Calculated properties

Within GGA-PBEsol, orthorhombic ordered Na1.5Li1.5H2At (#21) is found to have a static dielectric constant of 13.5.
Within GGA-PBEsol, rhombohedral NaH3N3C3O3Cl (#160) (-0.75% biaxial strain in the (0001) plane) is found to have a static dielectric constant of 4.2.
Within r2SCAN+D4, Ba2CN2Br2 (C2/m) (-1.5% biaxial strain in the (001) plane) is found to have a static dielectric constant of 7.5.
Within r²SCAN, orthorhombic ordered Ba0.5Sr0.5O2 (#65) (+1% biaxial strain in the (100) plane, other dimensions held) (remark: doubtful: two programs disagree under PBEsol) is found to have a static dielectric constant of 21.5.
rhombohedral F2 O1 Sc2 Se1 (#166) was studied in r²SCAN, where its static dielectric constant equals 23.2.
Cd8SeTe7 (P-42m) was studied in GGA-PBEsol (remark: doubtful), where its static dielectric constant equals 12.1.
monoclinic Bi1 Na2 Se1 Te3 Y1 (#6) (+2% biaxial strain in the (010) plane) was studied in r²SCAN, where its static dielectric constant equals 23.1.
Ag2TeI4 (I4/m) was studied in GGA-PBEsol, where its static dielectric constant equals 11.6.
cubic Ir1 P1 S1 (#198) was studied in r²SCAN, where its static dielectric constant equals 15.6.
Within GGA-PBEsol, CaCdAsH (P63mc) (+1.5% uniaxial strain along [11-20], other dimensions held) (remark: doubtful) is found to have a static dielectric constant of 17.2.
Within GGA-PBEsol, triclinic La1 O4 Y1 (#1) (+3% biaxial strain in the (010) plane) is found to have a static dielectric constant of 17.2.
Within GGA-PBEsol, monoclinic Ag1 O2 Sb1 (#15) (remark: doubtful: two programs disagree under PBEsol) is found to have a static dielectric constant of 12.2.
Within GGA-PBEsol, rhombohedral Al5 As4 In2 P3 (#160) (+1% biaxial strain in the (0001) plane) (remark: doubtful) is found to have a static dielectric constant of 12.3.
Within GGA-PBEsol, tetragonal Be1 Mg4 Se5 (#82) is found to have a static dielectric constant of 7.7.
Within GGA-PBEsol, monoclinic Br4 I2 Rb2 Te1 (#12) (on the lattice of K2TeBr4I2) is found to have a static dielectric constant of 8.9.
Within GGA-PBEsol, monoclinic Hg1 Li2 S2 Se2 Si1 (#5) is found to have a static dielectric constant of 10.9.
Within PBEsol+D3(BJ)-ATM, MgTe (F-43m) (+1% uniaxial strain along [001]) is found to have a static dielectric constant of 7.7. Experimentally, unstrained MgTe (β, wurtzite, P63mc) has a static permittivity of 6.1.
rhombohedral F6 In1 Na2 Tl1 (#146) (+4.5% shear strain between [0001] and [11-20]) was studied in r²SCAN, where its static dielectric constant equals 7.8.
Within r2SCAN+D3(BJ)-ATM, rhombohedral C2 Li1 Lu1 O6 (#148) is found to have a static dielectric constant of 10.5.
tetragonal In1 O2 S1 Y1 (#99) was studied in GGA-PBEsol, where its static dielectric constant equals 12.8.
Within r²SCAN, rock-salt AgCl (#225) is found to have a static dielectric constant of 10.9. When it is measured, the static permittivity is 11.1.
Within r2SCAN+D3(BJ)-ATM, trigonal Ge1 O6 Si1 Sn1 (#149) (-4.5% biaxial strain in the (0001) plane) is found to have a static dielectric constant of 10.4.
Within r²SCAN, tetragonal Lu1 O6 Ta1 Zr1 (#102) is found to have a static dielectric constant of 31.6.
Within GGA-PBEsol, Pb3CdTe4 (C2/m) (remark: doubtful) is found to have a static dielectric constant of 120.8.
monoclinic Ca1 F6 Ti1 (#12) was studied in r²SCAN, where its static dielectric constant equals 5.9.
tetragonal ordered Ba0.5Sr0.5Cu2O2 (#119) was studied in GGA-PBEsol, where its static dielectric constant equals 20.2.
Ca3Sc2O6 (I4/mmm) (on the lattice of Ca3Al2O6) was studied in r2SCAN+D3(BJ), where its static dielectric constant equals 31.5.
Within GGA-PBEsol, tetragonal Be1 Hg2 Mg1 S4 (#121) (remark: doubtful) is found to have a static dielectric constant of 13.2.
monoclinic Be1 Cd1 Se4 Zn2 (#8) was studied in GGA-PBEsol, where its static dielectric constant equals 10.2.
Within GGA-PBEsol, wurtzite BSb (remark: doubtful) is found to have a static dielectric constant of 11.7.
monoclinic As1 Au1 K1 Rb1 (#11) (-2.25% biaxial strain in the (010) plane) was studied in r²SCAN (remark: doubtful), where its static dielectric constant equals 11.8.
Within r²SCAN, rhombohedral Ba1 I1 O6 Rb1 Sr1 (#146) (on the lattice of CsBaSrO6I) is found to have a static dielectric constant of 9.5.